wurtzite GaN, Mg on the Ga site complexed with Ca on the Ga site (MgGa–CaGa), charge 0, spin 1, about C1 symmetry, nucleus: Ga with 4 N at 1.92 to 1.96 Å, 4.02 Å from the atom with the most spin | hybrid DFT (HSE06) (remark: the isotropic part lacks core polarization) | ⁶⁹Ga isotropic hyperfine coupling: -50.2 MHz | b(⁶⁹Ga) (axial hf term, A∥ = a + 2b): 0.85 MHz